According to mBEEF, Mg$_2$PdZr in No. 123 has a volume of 18.8 Å3/atom.